ordered Hf0.5Zr0.5O2 [Pc], tungsten–yttrium complex (W_Hf–Y_Zr), polar orthorhombic phase, Hf and Zr in alternate (001) planes, charge +1, atom: W with 7 O at 1.84 to 2.24 Å, part of the defect by HSE06 ΔSCF on r²SCAN geometries (remark: such values missed their lab check, which had only other elements) → core-level W 4f binding-energy shift (relative to W on Hf's site at charge +2) -0.20 eV
amorphous HfO2 film with W(110) top and bottom electrodes and 6.2 × 10¹⁴ cm⁻² of extra oxygen, W atom (bonded to 1 H at 1.89 Å, 1 O at 2.33 Å and 6 W at 2.67 to 3.22 Å; bonded to the added H; in the electrode's outer plane) at H on O's site (1.3 Å outside the electrode's outer plane) in a stack by PBEsol ΔSCF on r²SCAN geometries (remark: atoms' shifts narrowly missed their lab check; one small model of the interface; the stack has a lower, rebuilt form) → core-level W 4f binding-energy shift (relative to the same atom without the defect) -0.23 eV, initial-state part of the W 4f shift (relative to the same atom without the defect) -0.24 eV, final-state (screening) part of the W 4f shift (relative to the same atom without the defect) 0.01 eV
orthorhombic Hf0.5Zr0.5O2 between W(001) electrodes with 6.0 more O per nm², W atom (bonded to 1 H at 1.87 Å, 2 O at 2.03 to 2.08 Å and 6 W at 2.72 to 3.27 Å; bonded to the added H; in the electrode's outer plane that the polarization points away from) at interstitial H (0.9 Å outside the electrode's outer plane that the polarization points away from) in a stack by LAK ΔSCF on r²SCAN geometries (remark: atoms' shifts narrowly missed their lab check; one small model of the interface; the stack has a lower, rebuilt form) → core-level W 4f binding-energy shift (relative to the same atom without the defect) 0.17 eV
monoclinic HfO2 [P21/c], Ba on Hf's site next to W on Hf's site, charge 0, atom: W with 7 O at 1.84 to 2.32 Å, part of the defect by PBEsol ΔSCF on r²SCAN geometries (remark: such values missed their lab check, which had only other elements) → core-level W 4f binding-energy shift (relative to W on Hf's site at charge +2) -0.68 eV
a-HfO2 on monolayer WS2, W atom (bonded to 5 S at 2.37 to 2.42 Å; 2.4 Å from the defect's centre; 3.0 Å into the monolayer WS2 from the other interface) at an S vacancy (charge -1; spin moment 1 μB; 1.5 Å into the monolayer WS2 from the interface) in a stack by r²SCAN ΔSCF on HSE06+D3(BJ) geometries (remark: atoms' shifts narrowly missed their lab check; one small model of the interface; the mean of any spin-split line) → core-level W 4f binding-energy shift (relative to the mean line inside the monolayer WS2 without the defect) -0.85 eV
amorphous SiO2 between W(110) electrodes with 1.8 more O per nm², W atom (bonded to 2 O at 2.10 to 2.18 Å and 8 W at 2.66 to 3.21 Å; bonded to the added O; in the electrode's outer plane) at interstitial O (1.2 Å outside the electrode's outer plane) in a stack by PBEsol ΔSCF on r²SCAN geometries (remark: atoms' shifts narrowly missed their lab check; one small model of the interface; the stack has a lower, rebuilt form) → core-level W 4f binding-energy shift (relative to the same atom without the defect) 0.34 eV, initial-state part of the W 4f shift (relative to the same atom without the defect) 0.36 eV, final-state (screening) part of the W 4f shift (relative to the same atom without the defect) -0.02 eV
a-HfO2 on monolayer WSe2, W atom (bonded to 5 Se at 2.47 to 2.52 Å; 2.9 Å from the defect's centre; 3.0 Å into the monolayer WSe2 from the other interface) at a Se vacancy with added 2 F (charge -1; spin moment 1 μB; 1.3 Å into the monolayer WSe2 from the interface) in a stack by PBEsol ΔSCF on HSE06+D3(BJ) geometries (remark: atoms' shifts narrowly missed their lab check; one small model of the interface; the mean of any spin-split line) → core-level W 4f binding-energy shift (relative to the mean line inside the monolayer WSe2 without the defect) -0.37 eV